According to one-shot HSE06 on r2SCAN+rVV10 orbitals and geometries, a free-standing (011) film of 8 cation layers cut from polar orthorhombic (Pca21) HfO2 (polar axis c, with 3 × (O added as a peroxide) on each face per 37 Å² cell) (remark: not checked against measurements) has a parent-crystal ΔE vs. bulk monoclinic (P21/c) of 71.9 meV per cation. At the LDA on r2SCAN+rVV10 geometries level, a vacuum-separated ZrO2 (100) slab containing 3 cation planes and constructed from the antipolar orthorhombic structure (space group Pbca) (Miller indices referred to a 10.1 × 5.3 × 5.1 Å cell, clean surface) (remark: not checked against measurements) shows a parent-crystal ΔE vs. bulk monoclinic (P21/c) of 26.4 meV per cation. According to one-shot HSE06 on r2SCAN+rVV10 orbitals and geometries, a free-standing (101) film of 8 cation layers cut from polar orthorhombic (Pca21) Hf0.5Zr0.5O2 (polar axis c, Hf and Zr in alternate planes, in-plane lattice relaxed, with areas as cut, bare, faces named by its polarization as cut) (remark: not checked against measurements) has a parent-crystal ΔE vs. bulk monoclinic (P21/c) of 66.1 meV per cation.